- In2GaAlO6 (P-6m2): PBEsol bulk modulus B 192 GPa
- Ru3CoSi8 (Cmmm): MACE-MPA-0 (machine-learned potential) (remark: doubtful: it relaxed to a cell whose proportions differ from the given one's by over 8%) wavenumber of the lowest-lying optical phonon at the Brillouin zone centre (negative if imaginary) 64.55 1/cm
- TiRuIrAl (P4mm), at 3 GPa: LDA calculated band gap 0.00 eV
- AgNi (P-6m2): EAM (force field) wavenumber of the lowest-lying optical phonon at the Brillouin zone centre (negative if imaginary) 94.96 1/cm